Compound  Symmetry  System  Method  Remark  Result
LiScC  F-43m  (210) surface  r2SCAN meta-GGA  may be polar  E<sub>surf</sub> 1.83 J m-2
NaCu15Ga16Te32  P-4  -  HSEsol  -  V/N 27.0 A^3/atom
AlCu<sub>4</sub>  P2<sub>1</sub>3, No. 198  -  r2SCAN meta-GGA  -  total magnetic moment per atom 0.00 μB/atom
ZrHf<sub>3</sub>Sc<sub>2</sub>C<sub>3</sub>N<sub>3</sub>  Pmma, No. 51  -  r2SCAN meta-GGA  -  V/N 12.1 A^3/atom
Pb3In2Te3I2  Cmcm  -  r2SCAN meta-GGA  -  bulk modulus B 16 GPa
KSr<sub>2</sub>Y<sub>2</sub>Ge<sub>2</sub>O<sub>12</sub>As  I4<sub>1</sub>/acd, No. 142  Ga<sub>Ge</sub>  the study of a defect (r2SCAN, against HSE06's band edges, with one trapped carrier's self-interaction removed)  -  impurity formation energy for a Fermi level at the center of the band gap 0.98 eV
PrWN3  R3c, rhombohedral  -  r2SCAN meta-GGA  -  bulk modulus B 188 GPa
Be<sub>3</sub>HgTe<sub>4</sub>  P-43m, No. 215  -  HSE06 hybrid DFT  -  theoretical band gap 1.72 eV
Mo<sub>6</sub>Ti<sub>30</sub>BaN<sub>39</sub>  P-31m, No. 162  -  r2SCAN meta-GGA  -  ΔH<sub>f</sub> -1.61 eV/atom
Cd2TeS  P3m1  -  HSE06 hybrid DFT  -  theoretical lowest direct bandgap 0.89 eV; theoretical E<sub>gap</sub> with SO coupling 0.60 eV
Mg2RhSb  F-43m  -  r2SCAN meta-GGA  -  V/N 17.8 A^3/atom
TbSbTe  P4/nmm, No. 129  -  r2SCAN+rVV10  -  ρ<sub>calc</sub> 8.07 g/cc; energy above the lowest-energy combination of other phases -83 meV per atom; total density of states (TDOS) at E<sub>F</sub> 0.18 per eV per atom
ZrAlNaO<sub>4</sub>  Pnma, No. 62  -  HSE06 hybrid DFT  -  V/N 12.2 A^3/atom
Sc2Zr5O13  R3  -  r2SCAN meta-GGA  -  V/N 11.5 A^3/atom
Zn<sub>3</sub>Pt(112) slab  I4/mmm, No. 139  -  r2SCAN meta-GGA  -  E<sub>surf</sub> 1.16 J m-2
Al<sub>9</sub>Au<sub>2</sub>PdBa<sub>3</sub>  P4/nmm, No. 129  -  r2SCAN meta-GGA  -  total magnetic moment per atom 0.00 μB/atom